DFT results

[r2SCAN] MgO₆Ti₃ [R3̄, no. 148], (112̄0) surface, 10.3 Å film: surface energy = 1.42 J/m2
[r2SCAN+D3(BJ)-ATM] AgS₂Ta [P6₃/mmc, no. 194], (101̄0) surface, 8.5 Å film (remark: doubtful: it includes the strain energy of another functional's geometry): surface energy = 1.21 J/m2
[rev-vdW-DF2] Ge₂PbSr₂ [Cmmm, no. 65], (100) surface, 6.0 Å film (remark: doubtful: it includes the strain energy of another functional's geometry): surface energy = 0.81 J/m2
[HSE06] GaIn₂Sb₃ [C2/m, no. 12], (110) surface, 8.6 Å film (remark: doubtful: it includes the strain energy of another functional's geometry): surface energy = 0.43 J/m2
[PBEsol] AlAs₂B [P4̄m2, no. 115], (100) surface, 9.1 Å film: surface energy = 0.89 J/m2
[WC] Ag₂Al₆Ga [C2/m, no. 12], (100) surface, 12.7 Å film (remark: doubtful: it includes the strain energy of another functional's geometry): surface energy = 1.07 J/m2
[r2SCAN] YRh2Zn2 [P4/mbm], (100) surface, 14.4 Å film: surface energy = 1.85 J/m2
[optPBE-vdW] CoNi2Zn [P4/mmm], (110) surface, 3.6 Å film (remark: doubtful: it includes the strain energy of another functional's geometry): surface energy = 1.89 J/m2
[PBEsol] AgMgSn [I4/mmm, no. 139], (110) surface, 4.5 Å film: surface energy = 0.70 J/m2
[r2SCAN] Co₂Fe₃Ni₂ [R3m, no. 160], (112̄0) surface, 3.7 Å film: surface energy = 2.36 J/m2
[LDA] InPt₂SbSr [P2₁/m, no. 11], (010) surface, 9.0 Å film (remark: doubtful: it includes the strain energy of another functional's geometry): surface energy = 0.96 J/m2
[r2SCAN] PtV₇ [I4/mmm, no. 139], (100) surface, 6.3 Å film: surface energy = 2.88 J/m2